Q: What does DFT-r2SCAN give for Zr$_6$CN$_2$ (P-31m, No. 162)?
A: The electrons per atom (filled shells, Zr 4d) is 2.8, the band centre from the Fermi level (filled shells, Zr 4d) is -2.07 eV, the electrons per atom (filled shells, C 2p) is 3.3, the band centre from the Fermi level (filled shells, C 2p) is -3.38 eV, the electrons per atom (filled shells, N 2p) is 4.1 and the band centre from the Fermi level (filled shells, N 2p) is -4.87 eV.

Q: What does DFT-r2SCAN give for Y$_2$HfGe$_2$ (P4/mbm, No. 127)?
A: The electrons per atom (filled shells, Y 4d) is 2.1, the band centre from the Fermi level (filled shells, Y 4d) is -2.01 eV, the electrons per atom (filled shells, Hf 5d) is 2.8, the band centre from the Fermi level (filled shells, Hf 5d) is -1.48 eV, the electrons per atom (filled shells, Ge 4s) is 1.3 and the band centre from the Fermi level (filled shells, Ge 4s) is -8.48 eV.

Q: What does DFT-r2SCAN give for BaIr$_3$Ga$_2$ (P6/mmm, No. 191)?
A: The electrons per atom (filled shells, Ba 5p) is 5.9, the band centre from the Fermi level (filled shells, Ba 5p) is -12.69 eV, the electrons per atom (filled shells, Ir 5d) is 8.2, the band centre from the Fermi level (filled shells, Ir 5d) is -2.27 eV, the electrons per atom (filled shells, Ga 4s) is 1.2 and the band centre from the Fermi level (filled shells, Ga 4s) is -7.19 eV.

Q: What does DFT-r2SCAN give for Y$_2$O$_2$Te (P6$_3$/mmc, No. 194)?
A: The electrons per atom (filled shells, Te 5p) is 4.7 and the band centre from the valence band top (filled shells, Te 5p) is -2.57 eV.

Task: estimate the DFT-r2SCAN result for BaAu11In (C2/m).
Answer: electrons per atom (filled shells, Ba 5p) 6.0, band centre from the Fermi level (filled shells, Ba 5p) -13.51 eV, electrons per atom (filled shells, Au 5d) 9.8, band centre from the Fermi level (filled shells, Au 5d) -4.31 eV, electrons per atom (filled shells, In 5s) 1.3 and band centre from the Fermi level (filled shells, In 5s) -6.57 eV

Task: estimate the r2SCAN+rVV10 result for Rb2Hg(CN)4 (Fd-3m).
Answer: electrons per atom (filled shells, N 2p) 3.6 and band centre from the valence band top (filled shells, N 2p) -1.74 eV

Task: estimate the DFT-r2SCAN result for CrP$_4$ (C2/m, No. 12).
Answer: electrons per atom (filled shells, Cr 3d) 5.1, band centre from the Fermi level (filled shells, Cr 3d) -2.63 eV, electrons per atom (filled shells, P 3p) 3.4 and band centre from the Fermi level (filled shells, P 3p) -4.88 eV

Task: estimate the r2SCAN+U+rVV10 result for Cs$_2$MoSCl$_5$ (I4mm, No. 107).
Answer: electrons per atom (filled shells, Cs 5p) 6.0, band centre from the valence band top (filled shells, Cs 5p) -6.19 eV, electrons per atom (filled shells, Mo 4d) 4.5, electrons per atom (filled shells, S 3p) 4.2, band centre from the valence band top (filled shells, S 3p) -1.70 eV and electrons per atom (filled shells, Cl 3p) 5.5

Task: estimate the DFT-r2SCAN result for Ti$_4$Co$_5$Zn (P4/mmm, No. 123).
Answer: electrons per atom (filled shells, Ti 3d) 3.0, band centre from the Fermi level (filled shells, Ti 3d) -2.42 eV, electrons per atom (filled shells, Co 3d) 7.8, band centre from the Fermi level (filled shells, Co 3d) -2.50 eV, electrons per atom (filled shells, Zn 3d) 9.9 and band centre from the Fermi level (filled shells, Zn 3d) -7.40 eV

Task: estimate the DFT-r2SCAN result for CsTh$_2$(PO$_4$)$_3$ (C2/c, No. 15).
Answer: electrons per atom (filled shells, P 3p) 1.0, band centre from the valence band top (filled shells, P 3p) -4.88 eV, electrons per atom (filled shells, O 2p) 4.9 and band centre from the valence band top (filled shells, O 2p) -2.54 eV

Q: What does DFT-r2SCAN give for Y$_2$CH$_2$ (P-3m1, No. 164)?
A: The electrons per atom (filled shells, Y 4d) is 1.8, the electrons per atom (filled shells, C 2p) is 3.4, the band centre from the Fermi level (filled shells, C 2p) is -1.15 eV, the electrons per atom (filled shells, H 1s) is 1.2 and the band centre from the Fermi level (filled shells, H 1s) is -4.33 eV.

Task: estimate the r2SCAN+rVV10 result for GaSiTe$_3$ (P-31m, No. 162).
Answer: electrons per atom (filled shells, Te 5p) 4.2 and band centre from the valence band top (filled shells, Te 5p) -2.42 eV

Task: estimate the DFT-r2SCAN result for K$_2$PtF$_8$ (C2/m, No. 12).
Answer: electrons per atom (filled shells, K 3p) 6.0, band centre from the valence band top (filled shells, K 3p) -9.78 eV, electrons per atom (filled shells, Pt 5d) 7.0, band centre from the valence band top (filled shells, Pt 5d) -4.39 eV, electrons per atom (filled shells, F 2p) 5.5 and band centre from the valence band top (filled shells, F 2p) -2.54 eV

Q: What does r2SCAN+rVV10 give for CsYbInSe3 (Cmcm)?
A: The electrons per atom (filled shells, Cs 5p) is 6.0, the band centre from the Fermi level (filled shells, Cs 5p) is -10.08 eV, the electrons per atom (filled shells, Yb 5d) is 1.6, the electrons per atom (filled shells, Yb 4f) is 13.8, the band centre from the Fermi level (filled shells, Yb 4f) is -0.30 eV and the electrons per atom (filled shells, In 5s) is 1.0.

Q: What does DFT-r2SCAN give for HfTi5C5 (C2/m)?
A: The electrons per atom (filled shells, Hf 5d) is 3.0, the electrons per atom (filled shells, Ti 3d) is 2.7, the band centre from the Fermi level (filled shells, Ti 3d) is -2.66 eV, the electrons per atom (filled shells, C 2p) is 3.4 and the band centre from the Fermi level (filled shells, C 2p) is -3.17 eV.

Q: What does r2SCAN+rVV10 give for FrRaP (Pnma, No. 62)?
A: The electrons per atom (filled shells, P 3p) is 4.9 and the band centre from the valence band top (filled shells, P 3p) is -0.68 eV.

Task: estimate the DFT-r2SCAN result for RhIrGa$_2$ (P4/mmm, No. 123).
Answer: electrons per atom (filled shells, Ga 4p) 2.1 and band centre from the Fermi level (filled shells, Ga 4p) -5.35 eV

Task: estimate the DFT-r2SCAN result for Gd2Ni7 (R-3m).
Answer: electrons per atom (filled shells, Gd 5d) 2.4, band centre from the Fermi level (filled shells, Gd 5d) -2.80 eV, electrons per atom (filled shells, Gd 4f) 7.1, band centre from the Fermi level (filled shells, Gd 4f) -4.82 eV, electrons per atom (filled shells, Ni 3d) 8.8 and band centre from the Fermi level (filled shells, Ni 3d) -1.98 eV

Q: What does DFT-r2SCAN give for La$_2$IrAuC (P4/mmm, No. 123)?
A: The electrons per atom (filled shells, Au 5d) is 9.6, the band centre from the Fermi level (filled shells, Au 5d) is -4.77 eV, the electrons per atom (filled shells, C 2p) is 3.2 and the band centre from the Fermi level (filled shells, C 2p) is -3.71 eV.

Q: What does DFT-r2SCAN give for Sr2Ni2AsP (P-6m2)?
A: The electrons per atom (filled shells, P 3p) is 4.4 and the band centre from the Fermi level (filled shells, P 3p) is -3.01 eV.

Q: What does DFT-r2SCAN give for BaGdB12 (P4/mmm)?
A: The electrons per atom (filled shells, B 2p) is 2.5 and the band centre from the Fermi level (filled shells, B 2p) is -5.42 eV.

Q: What does DFT-r2SCAN give for NaAgAs$_2$O$_6$ (C2/c, No. 15)?
A: The electrons per atom (filled shells, O 2p) is 5.0 and the band centre from the valence band top (filled shells, O 2p) is -3.76 eV.

Task: estimate the DFT-r2SCAN result for NdGeSi (Imma, No. 74).
Answer: electrons per atom (filled shells, Si 3p) 2.8 and band centre from the Fermi level (filled shells, Si 3p) -3.99 eV

Task: estimate the r2SCAN+rVV10 result for FrIrCl$_6$ (R-3m, No. 166).
Answer: electrons per atom (filled shells, Ir 5d) 6.9, band centre from the Fermi level (filled shells, Ir 5d) -3.88 eV, electrons per atom (filled shells, Cl 3p) 5.3 and band centre from the Fermi level (filled shells, Cl 3p) -2.28 eV